When adsorbed BH on the (110) surface of molybdenum (1.12 nm² cell) is calculated with rev-vdW-DF2, the mean formation energy per adsorbate at 22.3 per nm², against BH3(g) and H2(g) is -1.52 eV.
When a Zn atom (bonded to 4 O; 3.31 Å from the defect) at interstitial H (charge -1; as a hydroxyl; nearest metals Zn at 2.3 Å, Zn at 2.6 Å, In at 2.9 Å, In at 3.0 Å and In at 3.3 Å) in a-InGaZnO4 (low density, 5.24 g/cc) is calculated with LAK on r2SCAN geometries (remark: such values missed their lab check; a learned potential made the glass; metals trap two of the electrons, and in HSE06 such forms are almost never as stable as charge +1), the ⁶⁷Zn C_Q is -10.2 MHz.
When O elimination from cyclo[CH(O)CHCH2CH2CHCH]* on Ir(111) to give chd* + O* (chd: 1,3-cyclohexadiene) is calculated with optB88-vdW//rev-vdW-DF2 (remark: the same calculation in rev-vdW-DF2 missed its lab check), the transition-state energy relative to the adsorbed reactant is 0.99 eV.
When the gas-phase dissociative ionization e⁻ + InOBr → InO + Br⁺ + 2 e⁻ is calculated with CCSD(T)//ωB97X-D3(BJ) (remark: not checked against measurements), the thermodynamic energy threshold E_thr at 0 K is 14.49 eV.
When polar orthorhombic (Pca21) Hf0.5Zr0.5O2 with Ga on 12.5% of the cation sites and Nb on 12.5% of the cation sites (stress-free, one quasi-random Hf12Zr12Ga4Nb4O64 cell, uniform polarization reversal with the polar and spacer layers swapping roles) is calculated with DFT (r2SCAN) (remark: the same calculation in r2SCAN+rVV10 missed its lab check; another path to the same state is lower; real films switch at far lower fields), the intrinsic coercive field from the maximum slope of the switching path, forward is 7.9 MV/cm and the backward intrinsic coercive field (maximum-slope estimate from the switching path) is 2.7 MV/cm.
We ran transition-state theory on RPBE//r2SCAN+rVV10 on the reaction SiH2Cl* + H* → SiH2* + HCl(g) (elimination from an adsorbed fragment; the group's Cl leaves with the other site's H, and its Si atom bonds to that site) at two bonded surface atoms (Si-SiH2Cl and Si-H) on otherwise H-covered Si(110) (1.25 nm² cell) (remark: not checked against measurements; a lower path may exist) and found that its base-10 logarithm of the barrier-crossing rate constant in s⁻¹ at 400 °C is -6.1, its base-10 logarithm of the barrier-crossing rate constant in s⁻¹ at 600 °C is -1.6, its base-10 logarithm of the barrier-crossing rate constant in s⁻¹ at 800 °C is 1.2 and its base-10 logarithm of the barrier-crossing rate constant in s⁻¹ at 1000 °C is 3.1.
When the reaction AlCl3(g) → AlCl2* + Cl* (dissociative adsorption; AlCl2 goes to the N atom and Cl to the Ga atom) at two bonded surface atoms (bare Ga and bare N) on GaN(11-20) (clean surface) (1.14 nm² cell) is calculated with r2SCAN+rVV10 (remark: this method missed its lab check on barriers), the E(TS) − E(adsorbed reactants) is 1.64 eV, the energy of the transition state with respect to the infinitely separated reactants is -1.87 eV and the Ea,rev is 0.18 eV.
When interstitial H near the interface of SiO2 on Si(110) (0.1 Å into the Si from interface 2, bonded to 2 Si at charge +1, bonded to 1 Si at charge -1, Fermi level at the VBM of Si, against H2 molecules) is calculated with hybrid DFT (HSE06) (remark: one site in one model; its depth differs with its charge; not checked against measurements), the E^f (q = +1) is 0.53 eV.
When N on O's site in monoclinic HfO2 (P21/c) (on the O site with 3 Hf neighbours at a mean 2.08 Å, net spin 0 μB at charge +1 and 1 μB at charge 0) is calculated with hybrid DFT (HSE06) (remark: one charge is never the lowest (negative U); a lower electronic state was found; one vibration describes it poorly; from an extrapolated curve; such barriers missed their lab check, and real ones can be far lower), the classical electron trapping barrier from configuration-coordinate potential energy curves, defect charge +1 before capture is 0.01 eV and the Marcus barrier for electron capture in charge state +1 is 0.04 eV.
When bis(ethylbenzene)molybdenum adsorbed on a full inhibitor layer of acetic acid (bound by AcOH + OH* → C2H3O2* + H2O; 3.4 per nm²), less one molecule per cell, on a-SiO2 with an OH site density of 4.1 sites/nm² (1.45 nm² cell) is calculated with r2SCAN+rVV10 (remark: a structure isn't fully relaxed; one patch of a glass that a learned potential made; the slab has a lower form), the minimum interatomic distance between H of the adsorbed molecule and O of the substrate surface is 2.43 Å, the precursor Mo height above the top non-hydrogen atom of the undisturbed layer is 0.3 Å and the sum of the Bader net atomic charges over the adsorbed molecule is 0.03 e.
We ran PBEsol at r2SCAN's lattice on C on Si's site next to C on Si's site in 4H-SiC (P63mc) (4H polytype, charge +2, C1 symmetry) (remark: the structure may be metastable in r2SCAN; the structure changed as it relaxed; further local modes may be missing) and found that its smallest bond length r(C–C) in the defect center is 1.508 Å and its mean distance from C to 3 C neighbours (for the defect's C with the longer distance to its nearest C) is 1.523 Å.
When interstitial H (charge 0; as H on metal; nearest metals Zn at 1.7 Å, Ga at 3.0 Å, Zn at 3.4 Å, In at 3.4 Å and In at 3.5 Å) in amorphous phase of In-Ga-Zn-O with 2:1:2 cation stoichiometry is calculated with DFT (r2SCAN) (remark: not checked against measurements; a learned potential made the glass; the structure isn't a minimum in HSE06; this form is never the stable one in HSE06), the rms EPR linewidth ΔB_rms (whole pattern, In, Ga and H hyperfine structure) is 17.5 mT, the standard deviation of the full EPR spectrum due to In, Ga and H hyperfine splittings excluding the largest-contributing nucleus is 5.4 mT and the spin participation ratio (as a fraction of a cell of about 160 atoms) is 0.036.
We ran ωB97X-D3(BJ) on gaseous WCp(NO)⁺ (doublet, cation of: (cyclopentadienyl)(nitrosyl)tungsten) and found that its ZPE is 2.543 eV.
We ran DFT (r2SCAN) on ZrAu3 (Pmmn, No. 59) (r2SCAN structure, axes a < c < b) and found that its G/A (ballistic) across (001) is 0.402 ×10¹⁵ S/m², its G/A (ballistic) across (100) is 0.477 ×10¹⁵ S/m², its G/A (ballistic) across (010) is 0.705 ×10¹⁵ S/m², its G/A (ballistic) across (110) is 0.549 ×10¹⁵ S/m², its G/A (ballistic) across (101) is 0.472 ×10¹⁵ S/m² and its G/A (ballistic) across (011) is 0.557 ×10¹⁵ S/m².
When Au2InGa2 (P63/mmc, No. 194) (r2SCAN structure) is calculated with PBEsol + Boltzmann transport with a constant mean free path (remark: the same calculation in r2SCAN missed its lab check), the Hall carrier density at 295 K from the absolute value of the average Hall coefficient is 17.0 ×10²² cm⁻³ and the Hall mobility per nanometre of carrier mean free path (T = 295 K) is 0.303 cm²/Vs.
When the In + Tl system (two neutral atoms in free space) (lowest electronic state found, classical scattering by the repulsive part of the potential, by centre-of-mass energy) is calculated with scalar-relativistic MP2 (remark: not checked against measurements), the transport cross-section σtr at E = 100 eV is 5.86 Å² and the transport cross-section σtr at E = 300 eV is 3.89 Å².
When intralayer W_i in freestanding 1L-WS2 (2H, biaxial strain ε = +4%) is calculated with rev-vdW-DF2 (remark: not checked against measurements), the binding energy of the free neutral atom to the sheet (positive if bound) is 4.59 eV.
We ran ωB97M(2)//PBE0-D3(BJ) on the gas-phase reaction [Zn(OSiMe3)2]2 → 2 Zn(OSiMe3)2 (remark: not checked against measurements) and found that its 298 K dissociation enthalpy is 164.6 kJ/mol.
When ZnCl2 adsorbed on Ru(0001) is calculated with rev-vdW-DF2 (remark: some starts fell apart, so it may be short-lived), the adsorption zero-point energy difference, adsorbed minus free state is 0 eV, the q_Bader(ads) is -0.33 e, the Δφ on adsorption at 1.02 nm² per adsorbate is -0.02 eV and the highest harmonic vibrational frequency of the adsorbate is 254 cm^-1.
When the CN adlayer on the Mo/Si-terminated (110) surface of tetragonal MoSi2 (1.25 nm² cell) is calculated with rev-vdW-DF2 (remark: at best metastable in rev-vdW-DF2), the eΦ at an adsorbate coverage of 8.0 per nm² is 7.70 eV and the q_Bader per adsorbate (average, 8.0 nm⁻²) is -0.84 e.
When an O atom (bonded to 3 In and 1 Zn; 2.52 Å from the defect) at an O vacancy (charge 0; the missing O was bonded to 4 In; nearest metals In at 2.0 Å, In at 2.1 Å, In at 2.3 Å, In at 2.4 Å and In at 3.5 Å) in amorphous indium-zinc oxide (5:1 In:Zn) is calculated with DFT (r2SCAN) (remark: such values missed their lab check; a learned potential made the glass; it may ionize in a larger cell), the ¹⁷O C_Q is 2.13 MHz and the asymmetry parameter η of the electric field gradient tensor is 0.40.
When an unsupported (111) nanosheet comprising 5 cationic layers of orthorhombic Pca21-Hf0.5Zr0.5O2 (polar axis c, Hf and Zr in alternate planes, in-plane lattice relaxed, with areas as cut, bare) is calculated with r2SCAN+rVV10 (remark: not checked against measurements), the film-center polar displacement along the bulk polar direction divided by the bulk polar displacement is 78 %, the magnitude of the cation off-centring relative to the anions, parallel to the surface, at the centre of the film is 0.226 Å and the polar displacement of cations relative to anions at the film center, toward the positive surface is 0.064 Å.
When a short-circuited TiN(001)/wurtzite Al0.67Sc0.33N(0001)/TiN(001) capacitor (8 cation planes thick, ordered alloy with zigzag chains of the rarer cation, rock-salt TiN strained to fit the film, abrupt single-domain model, at the interface that the polarization points toward) is calculated with r2SCAN+rVV10 (remark: not checked against measurements; the electrode is strained by up to 5.6%), the interfacial Al–N contact density (Al in the film, N in the electrode) is 4.8 per nm², the d_min(Al_film–N_electrode) is 1.96 Å, the mean contact distance between the film's aluminum and the electrode's nitrogen atoms is 1.99 Å, the interfacial Sc–N contact density (Sc in the film, N in the electrode) is 3.6 per nm², the d_min(Sc_film–N_electrode) is 2.17 Å and the mean contact distance between the film's scandium and the electrode's nitrogen atoms is 2.32 Å.
When an O atom (bonded to 2 In and 1 Ga; 3.13 Å from the defect) at interstitial H (charge -1; as H on metal; nearest metals In at 1.8 Å, In at 2.0 Å, Ga at 2.8 Å, In at 3.0 Å and Ga at 3.1 Å) in amorphous In-Ga oxide (In:Ga = 3:1) is calculated with LAK on r2SCAN geometries (remark: such values missed their lab check; a learned potential made the glass; usually not the lowest form at this charge), the ¹⁷O C_Q is 5.07 MHz.